## TaEu$_2$PrO$_6$ (space group P2$_1$/c, #14)
DFT-HSE06 results
volume: 14.8 Å³/atom

## ordered Hg$_{0.25}$Cd$_{0.75}$Te (space group P$\bar{4}$3m, #215)
r2SCAN+rVV10 results
bulk modulus: 43 GPa

## NiCo$_3$ (space group Pm$\bar{3}$m, #221)
DFT-r2SCAN results
density: 9.14 g/cm³
energy above competing phases: 14 meV/atom
cohesive energy: 4.72 eV/atom
states at Fermi level: 0.73 per eV per atom

## Cd$_2$SiAs$_4$ (space group I$\bar{4}$, #82)
DFT-r2SCAN results
density: 5.42 g/cm³
energy above competing phases: 239 meV/atom
cohesive energy: 2.55 eV/atom
states at Fermi level: 0.37 per eV per atom

## V$_6$BiLuLa$_4$O$_{24}$ (space group F222, #22)
DFT-HSE06 results
lattice thermal conductivity along a at 300 K by the Boltzmann equation in HSE06: 1.35 W/(m K)
lattice thermal conductivity along b at 300 K by the Boltzmann equation in HSE06: 1.34 W/(m K)
lattice thermal conductivity along c at 300 K by the Boltzmann equation in HSE06: 2.01 W/(m K)
free path beyond which half of the heat is carried at 300 K by the Boltzmann equation in HSE06: 3.7 nm
mean lattice thermal conductivity with one isotope of each element at 300 K by the Boltzmann equation in HSE06: 1.57 W/(m K)
share of the heat-carrying phonons' scattering that is by four-phonon collisions at 300 K by the Boltzmann equation in HSE06: 16.0 %

## Au$_5$Ac (space group P6/mmm, #191)
r2SCAN, intrinsic part, bands filled at 300 K results
spin Hall conductivity in r2SCAN: 808 ħ/e S/cm
spin Hall conductivity in r2SCAN with the spin along its own flow: 470 ħ/e S/cm

## Ge$_7$Se (space group P2/m, #10), (001)-oriented surface
DFT-r2SCAN results
surface energy: 0.48 J/m2

## BeMnB$_3$ (space group P2$_1$/m, #11), (001)-oriented surface, nonmagnetic calculation
DFT-r2SCAN results
surface energy: 2.35 J/m2

## perovskite VScO$_3$
r2SCAN+U results
shear modulus: 82 GPa
Young's modulus: 217 GPa

## In$_2$ZnRbP$_3$ (space group P4$_2$/mmc, #131), temperature: 300
DFT-HSE06 results
lattice thermal conductivity in its best direction at 300 K by the Boltzmann equation in HSE06: 1.21 W/(m K)
mean lattice thermal conductivity with one isotope of each element at 300 K by the Boltzmann equation in HSE06: 1.12 W/(m K)
share of the heat-carrying phonons' scattering that is by four-phonon collisions in HSE06 at 300 K: 19 %
free path beyond which half of the heat is carried at 300 K by the Boltzmann equation in HSE06: 3.5 nm
lattice thermal conductivity along a at 300 K by the Boltzmann equation in HSE06: 1.06 W/(m K)
lattice thermal conductivity along b at 300 K by the Boltzmann equation in HSE06: 1.06 W/(m K)

## Sr$_2$SF$_2$ (space group P$\bar{3}$m1, #164)
PBE0 results
static dielectric constant: 8.4

## Pt$_5$Si$_3$ (space group Pbam, #55), (120)-oriented surface
DFT-r2SCAN results
remark: perhaps lowered by a distortion
surface energy: 1.25 J/m2

## AgCsSiTe$_3$ (space group P2$_1$3, #198)
DFT-r2SCAN results
shear modulus: 4 GPa
Young's modulus: 12 GPa

## MoVCuO$_6$ (space group C2, #5)
PBEsol+U results
electronic permittivity: 10.46
lowest optical vibration: 73 cm⁻¹
highest vibration at Γ, with the longitudinal shift: 974 cm⁻¹
largest principal Born charge of Mo: 10.09 e
largest principal refractive index: 3.59

## Ru$_3$V (space group Pm$\bar{3}$m, #221), (111)-oriented surface
DFT-PBEsol results
surface energy: 2.56 J/m2

## SnTiO$_3$ (space group R3m, #160)
DFT-HSE06 results
electronic permittivity: 6.16
lowest optical vibration at Γ: 115 cm⁻¹
highest vibration at Γ, with the longitudinal shift: 733 cm⁻¹

## YIn11N12 (space group Cmc21), (210) surface
r2SCAN+rVV10 results
surface energy: 1.71 J/m2

## PtBe$_2$S$_3$ (space group P$\bar{4}$m2, #115), temperature: 300
Boltzmann equation in the hybrid HSE06 results
mean lattice thermal conductivity at 300 K by the Boltzmann equation in HSE06: 56.38 W/(m K)
lattice thermal conductivity in its worst direction at 300 K by the Boltzmann equation in HSE06: 15.80 W/(m K)
ratio of the best direction's lattice thermal conductivity to the worst's at 300 K by the Boltzmann equation in HSE06: 4.85
mean width of the phonons, as a share of their frequency, at 300 K by the Boltzmann equation in HSE06: 0.30 %
share of the lattice thermal conductivity that is tunnelling between modes at 300 K by the Boltzmann equation in HSE06: 0.17 %

## InScTe$_2$ (space group R$\bar{3}$m, #166)
DFT-r2SCAN results
volume: 30.8 Å³/atom

## Sr2Bi2O7 (space group Imma)
DFT-r2SCAN results
magnetic moment: 0.00 μB/atom

## ZrHf$_2$O$_6$ (space group I4$_1$/amd, #141)
r2SCAN0, of the electrons alone, at long wavelengths results
birefringence: 0.013
refractive index: 1.892

## Mg$_4$B$_6$O$_{13}$ (space group I$\bar{4}$3m, #217)
DFT-r2SCAN results
formation energy: -2.78 eV/atom

## AgYS$_2$ (space group P$\bar{3}$m1, #164), element: Ag
r2SCAN+rVV10, harmonic results
lowest optical phonon at Γ (negative if imaginary) by r2SCAN: 30 cm⁻¹
highest phonon at Γ without the LO shift by r2SCAN: 284 cm⁻¹
lowest phonon among the waves that double the cell (negative if imaginary) by r2SCAN: 19 cm⁻¹
most imaginary phonon (negative, or 0 if there is none) by r2SCAN: 0 cm⁻¹
top of the phonon spectrum by r2SCAN: 328 cm⁻¹
mean phonon frequency by r2SCAN: 163 cm⁻¹

## Sr$_4$Sb$_2$Se (space group Pbam, #55)
r2SCAN+rVV10 results
calculated band gap: 0.72 eV